Simulation summary

amorphous Si3N4 with 4.3 NH2 and 4.3 NH per nm², reaction N-H* + Cu(dmap)2 → N-Cu(dmap)* + Hdmap (Cu(dmap)2 = bis(1-dimethylamino-2-propoxo)copper), 2.33 nm² cell
functional: HSE06-D3(BJ)//r2SCAN+rVV10
remark: r2SCAN+rVV10 missed its lab check on barriers; its edge-sharing tetrahedra may be unusually reactive; one patch of a glass that a learned potential made; the slab has a lower form
activation barrier (from the adsorbed state): 0.73 eV
transition-state energy (relative to the separated reactants): -0.74 eV